Simulation summary

DFT-r2SCAN gives YSi (Cmcm, #63) (on the lattice of LuSi) a density of states within about 0.2 eV of the Fermi level of 0.475 states/eV per atom and a mean Fermi velocity of 4.578 10⁵ m/s.

DFT (LDA) predicts that HfNiP (P63/mmc) has a density of states within about 0.2 eV of the Fermi level of 0.526 states/eV per atom.

vdW-DF3-opt1 predicts that TiTaRuAl$_{3}$ (Amm2, #38) has a density of states within about 0.2 eV of the Fermi level of 0.644 states/eV per atom.

MS-PBEl predicts that ZrCo$_{2}$As$_{2}$ (I4/mmm, #139) has a density of states within about 0.2 eV of the Fermi level of 0.376 states/eV per atom, a spin polarisation near the Fermi level of -11.81 % and a largest spin moment on one atom of 0.709 μB.